Calculated properties

| crystal | space group | system | functional | remark | result |
|---|---|---|---|---|---|
| conversion of adsorbed CH$_{2}$C(O)CHC(CH)O and adsorbed oxygen into adsorbed CHC(O)CHC(CH)O and adsorbed OH on Ir(100) | - | - | harmonic transition-state theory on rev-vdW-DF2 | this method missed its lab check on barriers | log10 of the forward rate coefficient in s⁻¹ per surface site at 200 °C, for unit coverages of the reactants 1.9; log10 of the forward rate coefficient in s⁻¹ per surface site at 300 °C, for unit coverages of the reactants 3.9; log10 of the forward rate coefficient in s⁻¹ per surface site at 400 °C, for unit coverages of the reactants 5.2; log₁₀(k_−1/s⁻¹), reverse step, per site with θ = 1 for each reacting adsorbate, T = 300 °C 2.4 |
| amorphous 2:1:2 indium-gallium-zinc oxide | - | In atom (with a share of the trapped electrons; neighbours O at 2.20, 2.21, 2.28, 2.36 and 2.38 Å; nearest metal In at 2.85 Å; 2.12 Å from the defect) at an O vacancy holding one H (charge -1; as H on metal; the missing O was bonded to 2 In and 2 Zn; nearest metals In at 2.0 Å, Zn at 2.0 Å, In at 2.1 Å, Zn at 2.3 Å and Ga at 3.4 Å) | HSE06 ΔSCF on r²SCAN geometries | not checked against measurements; a learned potential made the glass; it may ionize in a larger cell; metals trap two of the electrons, and in HSE06 such forms are almost never as stable as charge +1; without the cell's charged background, about 0.2 eV higher per unit of positive charge | In 3d core-level binding energy shift relative to the In average in the defect-free film -0.42 eV |
| AlH(CH$_{3}$)$_{2}$ on Al-terminated RuAl(100) with 6.5 preadsorbed CH$_{3}$ per nm² | - | surface cell area 1.07 nm² | rev-vdW-DF2 | this method missed its lab check on clean surfaces | adsorption energy ΔE$_{ads}$ (exothermic negative) -1.22 eV; adsorption energy relative to that on the clean surface (positive = destabilized) 0.77 eV |
| bare TiN(100) | - | one impact of a neutral 50 eV Ar atom, incident at 55° from the normal, on a line that passes 1.00 Å from N at the top and 0.68 Å from Ti 0.2 Å below the top, slab at 0 K, depths below the host's highest atom, negative above it | r²SCAN molecular dynamics | one trajectory, not a mean | potential energy gained by the system at time 0.8 fs -0.03 eV; potential energy gained by the system at time 5 fs -0.04 eV; potential energy gained by the system at time 9.2 fs -0.04 eV; potential energy gained by the system at time 13.4 fs -0.01 eV; potential energy gained by the system at time 17.6 fs 0.12 eV; potential energy gained by the system at time 21.8 fs 0.77 eV |
| rocksalt MgO | - | Mg-site vacancy complexed with a Ti dopant on a Mg site (V$_{\mathrm{Mg}}$–Ti$_{\mathrm{Mg}}$), charge +1, spin 1/2, about Cs symmetry, nucleus: O with 5 Mg at 2.01 to 2.07 Å, 3.06 Å from the atom with the most spin, mean of 2 alike | PBEsol on HSE06 geometries | HSE06, which gave the structure, may spread the hole too far | isotropic ¹⁷O HFCC -2.56 MHz; ¹⁷O dipolar hyperfine coupling T (A∥ = a$_{iso}$ + 2T) -9.71 MHz; ¹⁷O quadrupole coupling constant 1.03 MHz; Voronoi spin population of the atom 0.064 electrons |
| W(CH$_{3}$)Cl$_{4}$···Ga(CH$_{3}$)$_{2}$Cl product complex formed by gas-phase ligand exchange between WCl$_{5}$ and Ga(CH$_{3}$)$_{3}$ | - | in the doublet electronic state | ωB97X-D3(BJ) | - | entropy with respect to the infinitely separated reactants (298 K, 1 bar) -169.2 J/(mol K); d(Cl–Ga) of the additional bond between the reactants 2.42 Å; Mayer bond order of the additional Cl–Ga bond between the two reactants 0.42; sum of Hirshfeld charges on the atoms of the first reactant -0.05 e; N$_{α}$ − N$_{β}$ on the first reactant fragment 0.95 |
| hexagonal TaN | P$\bar{6}$m2 | freestanding 1.3 nm thick membrane with (0001) surface orientation, made, conduction along [1$\bar{1}$00] at 300 K, ordered array of 6.7 hydrogen adatoms per nm² on the upper face of 9 atomic layers ending in tantalum on both sides | PBEsol + non-self-consistent spin-orbit coupling on rescaled r²SCAN geometries | not checked against measurements; a slightly lower magnetic state may exist; for the clean film: functionals differ widely on its moments | ballistic conductance relative to the clean film along the same crystal direction 0.629 |
| the Wulff shape of θ (C2/m) Al2O3 | - | with water at a chemical potential of -1.0 eV from a free molecule's energy at 0 K, built from the faces (-201), (001), (010), (100) | r²SCAN+rVV10 | not checked against measurements | proportion of the surface exposed as (100) faces 18 %; proportion of the surface exposed as (001) faces 29 %; proportion of the surface exposed as ($\bar{2}$01) faces 27 %; proportion of the surface exposed as (010) faces 26 % |
| β-Si3N4(0001) with 6.0 NH2 and 6.0 NH per nm² | - | band of the N-H stretch of hydrogen-bonded NH2 bonded to Si (the higher in wavenumber of 2 such; one mode per cell) at the reacting site after the step N-Hf(NH2)(NMe2)2* + NH3 → N-Hf(NH2)2(NMe2)* + HNMe2 (earlier: Hf(NMe2)4 binds at N-H and loses NMe2 as HNMe2, then NH3 replaces the grafted group's NMe2 with NH2, releasing HNMe2), 1.5 nm² cell | r²SCAN+rVV10 | such values missed their lab check in r2SCAN+rVV10; the product may have lower forms; rough for a hydrogen-bonded group | anharmonic frequency (Morse estimate) 3386 1/cm |
| Si(110), with one F on each top Si atom | - | etch step (*Si)(*SiF)2SiF + F2(g) → (*SiF)2SiF2 + *SiF (F2 breaking the Si-Si back bond), 1.25 nm² cell | r²SCAN+rVV10 | its k-points omit Γ, so the gap may be too wide | calculated electronic band gap of the thin slab prior to the step, with surface states included 2.00 eV; calculated HOMO–LUMO gap of the thin slab after the step (including surface states, any gaseous product removed) 2.02 eV |
| gaseous LaCl3(NCMe) | - | name: (acetonitrile)trichlorolanthanum | G0W0@ωB97X-D3(BJ)//ωB97X-D3(BJ) | not checked against measurements | E$_{B}$ of occupied level 13 (numbered from the HOMO, degenerate levels grouped) 30.9 eV |
| Ga_Si near the Si$_{3}$N$_{4}$/GaN polar-face interfaces | - | 0.8 Å into the amorphous Si3N4 from interface 2, the N face, (000-1), of GaN against Si3N4, at a site bonded to 4 N, Fermi level at the VBM of GaN, against α-Ga and Si | r²SCAN | one site in one model; not checked against measurements | formation energy, charge state -1 3.71 eV |
| V_O with 2 N substituting for 2 adjacent O, near the amorphous HfO$_{2}$/amorphous In$_{3}$GaZn$_{2}$O$_{8}$ interface | - | 0.1 angstroms inside the HfO$_{2}$ (amorphous) from interface 1 | HSE | one site in one model; a metastable level; the glass itself may hold the carrier; involves a charge at which two N have bonded as N2 or its anion; the defect moves or rebonds away from this site; an unsure charge correction; this method missed its lab check | ε(+5/+4) − E$_{VBM}$, a-In$_{3}$GaZn$_{2}$O$_{8}$ 1.69 eV |
| reaction Ni(dmap)2(g) + 2/3 Si3H8(g) → NiSi2(s) + Hdmap(g) + CH3N(CH3)CH2C(CH3)O(g) + 8/3 H2(g) | - | Hdmap: 1-dimethylamino-2-propanol, dmap: 1-dimethylamino-2-propoxide | CCSD(T) with measured sublimation enthalpies and rev-vdW-DF2's formation energy of the solid | - | enthalpy change of the reaction at 298 K -1.11 eV |
| amorphous In-Zn oxide (In:Zn = 1:3) | - | H atom (neighbours Zn at 1.61 Å (which has 3 O), In at 1.87 Å (4 O); nearest O at 2.42 and 2.54 Å) at interstitial H (charge -1; as H on metal; nearest metals Zn at 1.6 Å, In at 1.9 Å, Zn at 2.7 Å, Zn at 3.0 Å and Zn at 3.1 Å) | LAK on r²SCAN geometries | such values missed their lab check, which had only other elements; a learned potential made the glass; usually not the lowest form at this charge | NQCC C_Q for ²H 0.060 MHz; quadrupolar asymmetry 0.62 |
| AlN(10-10), with one NH2 on each top Al and one H on each top N | - | reaction N-AlH2(NMe3)* + NH3 → N-AlH(NH2)(NMe3)* + H2 (co-reactant's ligand exchange; following N-H* + AlH3(NMe3) → N-AlH2(NMe3)* + H2; the grafted Al is bonded to one N and two NH2 of the surface), 0.93 nm² cell | HSE06-D3(BJ)//r²SCAN+rVV10 | other bonds change too | calculated HOMO–LUMO gap of the thin slab after reaction (including surface states, any gaseous by-product removed) 4.80 eV; energy of the slab's highest occupied state with respect to vacuum after reaction and desorption of any gaseous byproduct -5.66 eV; vacuum-referenced LUMO level of the slab after the step and desorption of any gaseous product -0.86 eV |
| MoCl5 adsorbed on chlorinated monoclinic HfO2(-111), with 2.3 terminal Cl and 6.9 bridging Cl per nm² | - | coverage 0.76 per nm², intact | RPBE-D3//r²SCAN+rVV10 | not checked against measurements | adsorbate binding energy E$_{b}$ (more negative = stronger binding) -0.46 eV |
| α-cristobalite SiO$_{2}$(101) surface with 4.9 single silanol groups per nm² | - | Sr atom (bonded to 10 C, and to 3 O of the surface) of intact adsorbed SrCp2, θ = 0.61 nm⁻² | HSE06 ΔSCF on r²SCAN+rVV10 geometries | not checked against measurements | core-level Sr 3d5/2 binding-energy shift (relative to Sr bonded to 10 C in gaseous SrCp2) -1.32 eV |
| amorphous Ga-Zn oxide (Ga:Zn = 1:2) | - | Zn atom (neighbours O at 1.87, 1.98, 1.99 and 2.22 Å; nearest metal Zn at 2.72 Å; 3.55 Å from the defect) at interstitial H (charge +1; as a hydroxyl; nearest metals Zn at 2.4 Å, Zn at 2.5 Å, Zn at 2.6 Å, Zn at 3.2 Å and Zn at 3.2 Å) | HSE06 on r²SCAN geometries | such values missed their lab check; a learned potential made the glass | ⁶⁷Zn NMR quadrupolar coupling parameter C_Q 28.4 MHz; quadrupolar asymmetry 0.70 |
| tetragonal ordered Mg$_{0.5}$Zn$_{0.5}$Se | P$\bar{4}$m2 | C dopant on a Mg site (C$_{\mathrm{Mg}}$), chemically ordered alloy | HSE | - | nearest-neighbor C-Se distance (charge state -1) 1.73 Å; magnitude of the C displacement from its lattice site for defect charge -1 2.91 Å; nearest-neighbor C-Se distance (charge state -2) 1.81 Å; magnitude of the C displacement from its lattice site for defect charge -2 3.00 Å |
| a single Ni adatom at an A step (with a square microfacet) of Pd(111) | - | - | transition-state theory on PBEsol | the same calculation in r2SCAN+rVV10 missed its lab check on barriers | downhill hop rate across the step edge, per path, 25 °C 11 s⁻¹; downhill hop rate across the step edge, per path, 100 °C 2200 s⁻¹; downhill hop rate across the step edge, per path, 250 °C 920000 s⁻¹; downhill hop rate across the step edge, per path, 400 °C 2.6e+07 s⁻¹ |
| amorphous Ga-Zn oxide (Ga:Zn = 1:5) | - | O atom (bonded to 4 Zn; 3.01 Å from the defect) at interstitial H (charge -1; as a hydroxyl; nearest metals Zn at 2.2 Å, Zn at 2.3 Å, Zn at 2.3 Å, Zn at 2.4 Å and Zn at 2.5 Å) | HSE06 on r²SCAN geometries | such values missed their lab check; a learned potential made the glass; it may ionize in a larger cell; metals trap two of the electrons, and in HSE06 such forms are almost never as stable as charge +1 | C_Q(¹⁷O) 1.54 MHz |
| a-Ga-Zn-O (cation ratio Ga:Zn = 2:1) | - | Zn atom (bonded to 4 O and 1 H; to 4 O without the defect; 1.75 Å from the defect) at interstitial H (charge -1; as H on metal; nearest metals Ga at 1.7 Å, Zn at 1.8 Å, Ga at 2.2 Å, Zn at 3.0 Å and Ga at 3.1 Å) | r²SCAN | such values missed their lab check; a learned potential made the glass; usually not the lowest form at this charge | ⁶⁷Zn NMR quadrupolar coupling parameter C_Q -9.2 MHz; quadrupolar asymmetry 0.46 |
| initially bare Ge(100), with buckled dimers (p(2×2)), then modified (added Cl: 1.6 per nm²) | - | recoil ejection of Cl from the surface, kick along the outward normal to the Cl atom, which has 1 Cl-Ge bond to the surface and is outermost, 1.28 nm² cell at 0 K, one trajectory after a recoil of 4.011 eV | r²SCAN molecular dynamics | - | potential energy gained by the system at time 13.16 fs 0.93 eV; potential energy gained by the system at time 24.93 fs 1.77 eV; potential energy gained by the system at time 42.28 fs 2.53 eV; potential energy gained by the system at time 64.3 fs 3.01 eV; potential energy gained by the system at time 90.46 fs 3.23 eV |
| GaAlAs2 (P-4m2) with Be on 6.25% of the Ga sites (6.8×10²⁰ cm⁻³) | - | ordered alloy, periodic array of neutral dopants, at the undoped r2SCAN lattice, no spin-orbit coupling | HSE06 on r²SCAN geometries | this method missed its lab check | optical (conductivity) effective mass of holes in the c direction (undoped host, RBA, same carrier density) 0.467 mₑ; m$_{opt}$,⊥c of the pristine host under rigid-band hole doping to the same carrier concentration 0.471 mₑ |
| an extra Li atom in amorphous Ta50N32O18 | - | relaxed from the largest voids, mean over sites | PBEsol on r²SCAN geometries | not checked against measurements; a learned potential made the glass; the glass settled further at some sites | solution energy with respect to elemental bulk Li -1.36 eV |
| SiClI3 adsorbed on Mo/Si-terminated tetragonal MoSi2(110) | - | - | r²SCAN+rVV10//rev-vdW-DF2 | the same calculation in rev-vdW-DF2 missed its lab check on binding energies | ΔG$_{ads}$ (harmonic approximation, 200 °C, 10 Pa) -1.64 eV; ΔG$_{ads}$ (harmonic approximation, 300 °C, 10 Pa) -1.37 eV; ΔG$_{ads}$ (harmonic approximation, 400 °C, 10 Pa) -1.10 eV |
| one carbon atom introduced into the amorphous Ti$_{35}$Si$_{22}$N$_{43}$ structure | - | in one cell, at the most stable site, with nearby atoms Si 1.88, Ti 2.04, Ti 2.05, Ti 2.22, Ti 2.22 Å away | r²SCAN | a most stable site has a host atom moved to another place, and a lower one may have been missed; a learned potential made the glass | C net atomic charge (Bader partitioning) -2.03 e; approximate partial molar volume of carbon (per atom) 10.0 Å3; change in the cell's magnetic moment on adding C -1.06 μ_B; largest single-atom displacement in the host matrix (species: N) 4.28 Å |
| layered hexagonal (held flat) GaN with Li on 16.7% of the cation sites and Nb on 16.7% of the cation sites | - | stress-free, one quasi-random Ga32Li8Nb8N48 cell | HSE06 on r²SCAN+rVV10 geometries | this method missed its lab check; a structure has almost no gap, so the k-mesh may be too coarse | calculated E$_{gap}$ (counting any defect levels) 0.5 eV |
| amorphous 1:3:6 indium-gallium-zinc oxide | - | O atom (bonded to 2 In and 2 Zn; 2.85 Å from the defect) at an O vacancy (charge 0; the missing O was bonded to 3 In and 1 Zn; nearest metals In at 2.0 Å, Zn at 2.4 Å, In at 2.5 Å, In at 2.5 Å and In at 3.0 Å) | LAK on r²SCAN geometries | such values missed their lab check; a learned potential made the glass; it may ionize in a larger cell | C_Q(¹⁷O) 2.59 MHz |
| polar Pca2₁ phase of HfO$_{2}$ with 6.25 cat.% Sn | - | (111) film, in-plane biaxial strain 0%, a single quasi-random Hf$_{30}$Sn$_{2}$O$_{64}$ configuration, best (lowest) unconstrained path found for reversing P in 32 f.u. | HSE06 on r²SCAN+rVV10 geometries | not checked against measurements | switching barrier E$_{b}$ 54.6 meV per formula unit |
| [V(H$_{2}$PO$_{4}$)(H$_{2}$O)$_{5}$]2+ cation in aqueous media | - | octahedral, triplet, ligand bound by 1 phosphoryl O, protonated at phosphoryl O ×2; ligand, in any protonation state: phosphate | B3LYP-D4/C-PCM with no outer waters | - | highest harmonic vibrational frequency 3803 1/cm |